First-principles data

HgSeTeZn (#156) by SevenNet-0 (machine-learned potential) => volume 30.2 Å³/atom
AlHf2NbO8 (#82) by PET-OMat-S (machine-learned potential) (remark: without LO-TO splitting) => highest zone-center phonon frequency 781 cm-1
HfIr2NiSi4 (#6), +1.6% biaxial strain in (010), no Poisson relaxation by PET-MAD-S 1.6 (machine-learned potential) => energy relative to the unstrained cell 7.715 meV/atom, mean in-plane stress, positive in tension 5.135 GPa
PdIr (R-3m), +1.2% biaxial strain in the (0001) plane by r²SCAN => volume 14.8 Å³/atom
CoCu (#221) by PBE => formation energy 0.27 eV/atom
Mo3S8W (#25) by r2SCAN+rVV10 => formation energy -1.04 eV/atom
Pt3Se4Te2 (#156), (0001) in-plane biaxial strain of -2% by LDA => density of states within about 0.2 eV of the Fermi level 0.346 states/eV per atom
Al2AsInN2 (#44) by PBEsol => density 4.934 g/cm³, mean distance to the nearest neighbour 2.051 Å, lattice constant a 3.373 Å, lattice constant b 3.619 Å, lattice constant c 14.99 Å, mean distance from the N site to its 4 nearest neighbours 2.015 Å
As2CaGa2 (#166) by PET-OMAD-S (machine-learned potential) => volume 22.6 Å³/atom
AsNi2P (#38), Amm2-type order, 61% pairs of dissimilar atoms by MACE-MPA-0 (machine-learned potential) => energy relative to the Amm2 order with 39% unlike pairs 14.84 meV/atom
Br6SiZn, two-dimensional structure by PET-OMAD-S+D3(BJ) (machine-learned potential) => mean in-plane Young's modulus of the sheet 26.59 N/m
HfMoN2 (P-6) by r²SCAN => volume 11.5 Å³/atom